Simulation summary

[hybrid DFT (HSE06)] Sb2SeTe2, 2D sheet, two layers, parallel, Se over a deeper Te: theoretical smallest direct gap = 0.600 eV